First-principles data

Compound, Symmetry, Case, Method, ω at 50% κ_ph accumulation (100 nm grains) [cm⁻¹], ω at 90% κ_ph accumulation (100 nm grains) [cm⁻¹]
AgAuAl2O4, P-6m2, T = 600 K, r2SCAN, 163, 414